Computed values

HSE06 gives an interstitial N2 molecule in amorphous In-Zn oxide (In:Zn = 1:5) (at a site beside a void where it rests at charge 0 as an N2 molecule, with N bonded to no metal, and N bonded to Zn at 2.21 Å, Fermi level at the conduction band minimum, against N2 gas) (remark: a learned potential made the glass; not checked against measurements; without dispersion; one site in one model) a formation energy (charge 0) of 1.71 eV.
rev-vdW-DF2 gives Ta in place of one Ti atom 4.5 Å below the Ti(0001) surface (remark: this method missed its lab check on pure metals; magnetic, but relaxed without spin) a substitution energy (Ta taken from solid Ta, Ti returned to solid Ti) of 0.30 eV.
transition-state theory on rev-vdW-DF2//r2SCAN+rVV10 predicts that the reaction MoO2Cl2 → MoO2Cl2* (between the inhibitors) at a full inhibitor layer of bis(dimethylamino)dimethylsilane (bound by SiMe2(NMe2)2 → SiC6H17N2* + ½ H2; 1.9 per nm²) on bare Ru(0001) (1.57 nm² cell, gas at 10 Pa) (remark: not checked against measurements; from a constrained structure, not a true saddle; the inhibitors move aside, over an unknown barrier; the top may be a constrained point on the way into the layer; with estimated vibrations) has a log10 of the reverse rate constant in s⁻¹ (400 °C) of 0.2 and a log10 of the reaction probability per collision (400 °C) of -1.3.
scalar-relativistic PBE0 gives an isolated pair of neutral H and P atoms (lowest electronic state found, relative to the separate atoms) (remark: not checked against measurements) an interaction energy (0.25 Å apart) of 252.4 eV, an interaction energy (0.3 Å apart) of 178.5 eV, an interaction energy (0.35 Å apart) of 132.3 eV, an interaction energy (0.4 Å apart) of 100.7 eV, an interaction energy (0.45 Å apart) of 77.50 eV and an interaction energy (0.5 Å apart) of 59.76 eV.
HSE06 ΔSCF on r2SCAN+rVV10 geometries predicts that an O atom (bonded to C and Si, and to Al of the surface) of intact adsorbed SiMe3(OEt) on a-Al₂O₃ (7.2 OH/nm²) (surface coverage 0.90 nm⁻²) (remark: its lab check passed, but had no case like this; one small patch, and a learned potential made the glass; the surface is metastable, as it has a lower form) has a core-level O 1s binding energy (from the vacuum level of the adsorbate-free surface, calibrated to one measured line) of 538.40 eV and a core-level O 1s binding-energy shift (relative to the substrate's own line) of 2.41 eV.
r2SCAN predicts that nitrogen substituting for oxygen in amorphous gallium zinc oxide with Ga:Zn = 2:1 (at the position of a host O atom formerly bound to Ga (1.84 Å), Ga (1.86 Å) and Ga (1.89 Å)) (remark: a learned potential made the glass; not checked against measurements, and a related check on crystals missed; one site in one model) has a transition level above valence band (+1/-1) of 0.51 eV.
r2SCAN gives Er on Ga's site in beta-Ga2O3 (C2/m) (on the 4i site with 6 O neighbours at a mean 2.00 Å) a distance from the Er atom to its nearest neighbour, O (charge 0) of 2.13 Å and a displacement of the Er atom from the lattice site (charge 0) of 0.15 Å.
rev-vdW-DF2//r2SCAN+rVV10 gives the reaction O(surface) + F2(g) → 2 F(surface) + 1/2 O2(g) on F-substituted, initially bare wurtzite ZnO(10-10) (0.7 O nm⁻² removed, 2 F added per O removed) (surface unit cell of 1.34 nm²) (remark: not checked against measurements) a mean reaction energy (from zero up to this coverage) of -4.46 eV.
PBE0-D3(BJ)//ωB97X-D3(BJ) predicts that the product adduct of the vapor-phase abstraction step RhCl₃ + SiCl₃ → RhCl₂ + SiCl₄ (2S+1 = 2) (remark: not checked against measurements; a ground state's spin is unsure) has an enthalpy at 298 K relative to the separated reactants of -271.3 kJ/mol.
HSE06 on r2SCAN geometries predicts that a Ga atom (bonded to 4 O; 3.50 Å from the defect) at interstitial H (charge -1; as a hydroxyl; nearest metals Zn at 2.3 Å, In at 2.5 Å, In at 2.6 Å, In at 3.0 Å and Ga at 3.5 Å) in low-density amorphous structure of InGaZnO₄ at 5.53 grams per cubic centimetre (remark: such values missed their lab check; a learned potential made the glass; metals trap two of the electrons, and in HSE06 such forms are almost never as stable as charge +1; includes a lasting rearrangement of the glass) has a quadrupole coupling C_Q of ⁷¹Ga of -10.0 MHz.
harmonic transition-state theory on rev-vdW-DF2 predicts that Rh(C₂H₄)Cl₂* dissociation into RhCl₂* and C₂H₄* on the Al/Rh-terminated RhAl(110) surface (remark: this method missed its lab check on barriers; DFT didn't follow the whole path) has a log10 of the forward rate constant in s⁻¹ (200 °C) of 7.8, a log10 of the forward rate constant in s⁻¹ (300 °C) of 8.8, a log10 of the forward rate constant in s⁻¹ (400 °C) of 9.5 and a log10 of the backward rate constant in s⁻¹ (300 °C, per site at unit coverages) of 5.1.
RPBE + harmonic transition-state theory on rescaled r2SCAN geometries and vibrations gives Nᵢ diffusion in NiSi (Pnma, No. 62) ([010] direction, where diffusivity is lowest) (remark: not checked against measurements; one hop wasn't confirmed by a DFT saddle, so a barrier may be higher; reaching this path from the most stable site may cost more) a log10 of the diffusivity in m²/s (100 °C) of -18.1, a log10 of the diffusivity in m²/s (400 °C) of -12.8, a log10 of the diffusivity in m²/s (800 °C) of -10.3, an activation energy of diffusion (Arrhenius slope at 400 °C) of 0.89 eV and a log10 of the diffusion prefactor D0 in m²/s (400 °C) of -6.2.